Simulation summary

When EtSH adsorbed on bare TiN(111), ending in Ti (coverage 1.08 per nm², reacted: split into C2H2 (on Ti), S (on Ti) and 4 × H (on Ti), 3 C-H, 1 S-C and 1 S-H bonds opened) is calculated with r2SCAN+rVV10 (remark: this method missed its lab check; the slab's magnetism is unchecked; the slab's magnetism is probably much exaggerated; other products may be lower), the energy of reactive adsorption from the gas phase, negative for exothermic adsorption is -10.44 eV.
We ran r2SCAN+rVV10//rev-vdW-DF2 on IrF adsorbed on Ir(211) precovered with 3.7 N per nm² (1.09 nm² cell) (remark: the same calculation in rev-vdW-DF2 missed its lab check on clean surfaces) and found that its E_f [reference phases: Ir(s), HF(g), H2(g)] is -0.05 eV and its E_ads − E_ads(clean surface), positive if weaker is 0.30 eV.
We ran CCSD(T)//ωB97X-D3(BJ) on the gas-phase dissociative electron attachment e⁻ + CuCl(NCMe) → Cu(NCMe)⁻ (as loosely held pieces) + Cl (NCMe: acetonitrile) (remark: not checked against measurements) and found that its thermodynamic energy threshold E_thr at 0 K is 3.95 eV.
We ran hybrid DFT (HSE06) on Cl on O's site in amorphous In-Ga-Zn oxide (In:Ga:Zn = 1:1:4) (mean over sites) (remark: a learned potential made the glass; not checked against measurements; the sites that gave a value needn't be typical) and found that its reaction energy E_r for occupying the vacant O site from ½Cl2 (charge state going from 0 to +1, electron chemical potential at the CBM, negative if downhill) is -1.79 eV and its reaction energy E_r for occupying the vacant O site from ½Cl2 (charge state going from +2 to +1, electron chemical potential at the CBM, negative if downhill) is -2.21 eV.
When an O atom (bonded to 3 In; 2.86 Å from the defect) at interstitial H (charge +1; as a hydroxyl; nearest metals Zn at 2.4 Å, Zn at 2.5 Å, In at 2.7 Å, Ga at 3.5 Å and In at 3.6 Å) in reduced-density amorphous InGaZnO4 (ρ = 5.24 g cm⁻³) is calculated with LAK on r2SCAN geometries (remark: such values missed their lab check; a learned potential made the glass), the ¹⁷O quadrupole coupling constant (C_Q) is 4.95 MHz.
We ran LAK on r2SCAN geometries on an In atom (bonded to 6 O at 2.08 to 2.39 Å) in amorphous In-Ga-Zn oxide (In:Ga:Zn = 10:1:1) (defect-free, quenched sample 4) (remark: such values missed their lab check, which had only other elements; a learned potential made the glass) and found that its C_Q(¹¹⁵In) is 274 MHz.
We ran B2GP-PLYP-D3(BJ)//ωB97X-D3(BJ) on gaseous iPr (name: isopropyl radical) (remark: more diffuse functions might bind the anion more; the ion is at best metastable) and found that its electron affinity (adiabatic) is -0.35 eV.
When a C atom (in C2H5S; bonded to 2 H, C and S) of the adsorbed product of the step OH* + EtSH → SEt* + H2O on amorphous SiO2 with 4.1 OH per nm² (coverage 0.69 per nm²) is calculated with PBEsol ΔSCF on r2SCAN+rVV10 geometries (remark: not checked against measurements; one small patch, and a learned potential made the glass; the surface is metastable, as it has a lower form; the product may have lower forms), the core-level C 1s binding-energy shift (relative to C bonded to 2 H, C and S in gaseous EtSH) is -0.43 eV.
When the reaction Ru(EtCp)(dmpd)* → Ru(EtCp)* + dmpd* on Ru(0001) precovered with 0.6 dmpd per nm² (1.59 nm² cell, dmpd: 2,4-dimethylpentadienyl) is calculated with rev-vdW-DF2 (remark: this method missed its lab check on clean surfaces' barriers; the path may rise further; any barrier to entering the layer is left out; only an estimate, as no saddle converged; further bonds break past the saddle), the apparent activation energy relative to the gas-phase reactant is -0.31 eV.
When bulk SnO2 (P42/mnm) in which As substitutes for 4.17 mol% of the Sn (dopant density 1.1×10²¹ cm⁻³) (periodic array of neutral dopants, at the undoped r2SCAN lattice, no spin-orbit coupling) is calculated with HSE06 on r2SCAN geometries (remark: not checked against measurements), the ΔE_VBM (doped minus undoped, host cores aligned) is 0.001 eV, the unfolded spectral weight of the valence band maximum is 99 %, the As character of the VBM is 0.0 %, the shift of the conduction band minimum on doping, referenced to the host atomic cores is -0.437 eV, the band-unfolding weight of the CBM state is 91 % and the As contribution to the conduction band minimum is 6.4 %.
When the reaction [C2H3O2]* + MoO2Cl2 → Cl* + [C2H3O2]MoO2Cl* at a full inhibitor layer of acetic acid (bound by AcOH + OH* → C2H3O2* + H2O; 5.7 per nm²) on wurtzite CoO(0001) with 5.7 bridging OH per nm² (a model of cobalt's native oxide) (1.40 nm² cell) is calculated with r2SCAN+rVV10 (remark: not checked against measurements; from a constrained structure, not a true saddle), the transition-state level, with the zero of energy at the separated reactants is -0.67 eV.
When Al(acac)(CH3)2 fragment (acac = acetylacetonate) on the Al/Co-terminated CoAl(110) surface (acac: acetylacetonate) is calculated with rev-vdW-DF2, the d(Al_ads–Co_surf), shortest is 2.44 Å, the shortest Al-Al bond length at the adsorbate/surface interface is 2.70 Å, the d(C_ads–Co_surf), shortest is 2.03 Å, the d(C_ads–Al_surf), shortest is 2.38 Å, the d(H_ads–Co_surf), shortest is 1.63 Å and the d(O_ads–Al_surf), shortest is 1.89 Å.
We ran PBEsol on HSE06 geometries on the vacancy–vacancy complex (v_C–v_C) in 4H-silicon carbide (space group P6_3mc) (4H polytype, charge -1, spin 1/2, on the quasi-cubic site of C and the quasi-cubic site of C, about C1 symmetry, nucleus: C with 4 Si at 1.87 to 1.89 Å, 4.83 Å from the atom with the most spin) and found that its A_iso(¹³C) is 22.3 MHz, its ¹³C anisotropic hyperfine parameter b (A∥ = a + 2b) is 3.48 MHz and its net spin within the atom's Voronoi cell is 0.040 electrons.
We ran LDA on r2SCAN+rVV10 geometries on Gd_Hf–V_O pair at the 180° (010) DW in polar o-phase Hf0.5Zr0.5O2 (Pca2_1) (with the tetragonal pattern reversed and the polar layers in register, which is locally Pbca, cations ordered in planes that alternate along c, charge +1, defect at (0, 0, 0) and (0.25, -0.25, -0.25) of the non-polar parent's cell, 3-fold O site, one defect per 53 Å² of wall) (remark: not checked against measurements; the defect partly reverses its neighbours; the defect changes its form as the wall passes; a layer can be half reversed, so the wall's places are only nominal; the defect's form is only metastable; uncorrected for its images' field, which can attract the wall) and found that its domain-wall binding energy of the defect (positive = bound) is -0.052 eV.
We ran LAK on r2SCAN geometries on an In atom (neighbours O at 2.05, 2.05, 2.10, 2.10 and 2.50 Å; nearest metal Ga at 3.00 Å; 3.97 Å from the defect) at an O vacancy (charge +1; the missing O was bonded to 3 In and 1 Ga; nearest metals Ga at 1.5 Å, In at 1.9 Å, In at 2.3 Å, In at 2.9 Å and Ga at 3.7 Å) in amorphous mixed oxide of indium, gallium and zinc in the atomic proportions 3:2:1 (remark: a learned potential made the glass; this form is never the stable one in HSE06) and found that its s contribution to the local spin moment in the PAW sphere is 0.003 electrons, its p-projected spin density integrated over the atomic PAW sphere is 0.003 electrons and its d-orbital spin population in the atom's PAW sphere is 0.001 electrons.
We ran r2SCAN+rVV10 on the reaction MoCl5 → MoCl4* + Cl* at a full inhibitor layer of bis(dimethylamino)dimethylsilane (bound by SiMe2(NMe2)2 → SiC4H12N* + C2H6N*; 1.3 per nm²) on clean W(110) surface (1.48 nm² cell) (remark: an unconfirmed saddle; the inhibitors move aside, over an unknown barrier) and found that its Bader partial charge on the reacting Mo atom in the transition-state structure is 0.97 e and its Bader partial charge on the reacting Cl atom in the transition-state structure is -0.65 e.
When a surface O atom (bonded to H and 2 Ti, and to Mo of the adsorbate; 1.3 Å below the adsorbate-free surface's top heavy atom) beside the adsorbed product of the step O-H* + MoO2Cl2 → O-MoO2Cl* + HCl on hydroxylated anatase TiO2(001), with 4.7 terminal OH per nm² (coverage 0.78 per nm²) is calculated with HSE06 ΔSCF on r2SCAN+rVV10 geometries (remark: its lab check passed, but had no case like this; the real surface's full reconstruction is left out; the product may have lower forms), the O 1s binding energy (referenced to the vacuum level of the adsorbate-free surface, calibrated to one measured line) is 537.16 eV and the O 1s core-level shift with respect to the substrate line is 1.41 eV.
We ran scalar-relativistic r2SCAN on an isolated Mn⁰–Hf⁰ atom pair (lowest electronic state found, positive if the Hf end is positive) and found that its dipole moment at R = 0.7 Å is 4.42 D, its dipole moment at R = 0.8 Å is 0.75 D, its dipole moment at R = 0.9 Å is 0.36 D, its dipole moment at R = 1 Å is 0.54 D, its dipole moment at R = 1.1 Å is 0.63 D and its dipole moment at R = 1.2 Å is 0.50 D.
We ran r2SCAN+rVV10 on ClF3 adsorbed on amorphous HfO2 with 6.7 OH per nm² (coverage 0.84 per nm², intact) (remark: one small patch, and a learned potential made the glass; at best metastable, as a reacted form is lower in r2SCAN+rVV10) and found that its length of the shortest adsorbate-to-surface F-Hf bond is 2.37 Å, its length of the shortest adsorbate-to-surface Cl-O bond is 1.95 Å, its shortest O-H···F hydrogen bond length, from surface H to acceptor F is 1.83 Å and its largest Δd(Cl-F) on adsorption is 0.136 Å.
When GeCl4 adsorbed on Ge(100)-(2×1), with one H on each dimer atom (1.28 nm² cell) is calculated with transition-state theory on HSE06-D3(BJ)//r2SCAN+rVV10 (remark: not checked against measurements), the log10 of the rate constant for non-dissociative desorption in s⁻¹ at 150 °C is 10.7, the log10 of the rate constant for non-dissociative desorption in s⁻¹ at 250 °C is 11.7, the log10 of the rate constant for non-dissociative desorption in s⁻¹ at 350 °C is 12.3 and the log10 of the rate constant for non-dissociative desorption in s⁻¹ at 450 °C is 12.8.
We ran ωB97X-D3(BJ) on gaseous MoCl2(CO)3⁺ (doublet, cation of: tricarbonyldichloromolybdenum) and found that its largest C–Mo–Cl bond angle is 113 degrees and its angle between two Mo–Cl bonds is 134 degrees.
When a Zn atom (bonded to 4 O; 2.83 Å from the defect) at interstitial H (charge +1; as a hydroxyl; nearest metals Zn at 2.5 Å, Zn at 2.5 Å, Zn at 2.6 Å, Zn at 2.7 Å and Zn at 2.8 Å) in a-In-Zn-O (cation ratio In:Zn = 1:5) is calculated with DFT (r2SCAN) (remark: not checked against measurements; a learned potential made the glass; includes a lasting rearrangement of the glass; without the cell's charged background, about 0.2 eV higher per unit of positive charge; with the core hole its sign may differ), the initial-state zinc 1s core-electron binding energy minus its mean value in the film without defects is 0.17 eV and the initial-state Zn 1s core-level binding energy shift relative to the same atom in the defect-free structure is 0.03 eV.
We ran ωB97M-V//r2SCAN+rVV10 on the reaction YCl* + F* + SiCl4(g) → YCl2* + SiFCl3(g) at a top Y atom (originally bonded to 8 F) on YF3 surface with (010) orientation (1.66 nm² cell) (remark: not checked against measurements) and found that its ΔE_uptake of the ligand is -0.45 eV.
We ran scalar-relativistic PBE0 on an isolated pair of neutral Se and Hf atoms (lowest electronic state found, spin-unrestricted) (remark: unlike r2SCAN's) and found that its difference between the numbers of majority- and minority-spin electrons at 0.9 Å is 0.00 and its difference between the numbers of majority- and minority-spin electrons at 1.4 Å is 0.00.